First-principles data

DFT-HSE06 gives the Pd_Zn defect in wurtzite zinc oxide [P63mc, #186] (charge +1, spin 3/2, about C3v symmetry, nucleus: Zn with 4 O at 1.95 to 2.01 Å, 3.3 Å from the atom with the most spin, mean of 6 alike) (remark: the isotropic part lacks core polarization) a ⁶⁷Zn principal hyperfine coupling constant (smallest in magnitude) of -1.46 MHz, an intermediate-magnitude principal value of the ⁶⁷Zn hyperfine tensor of -1.80 MHz and a principal component of A(⁶⁷Zn) with the largest absolute value of -2.58 MHz.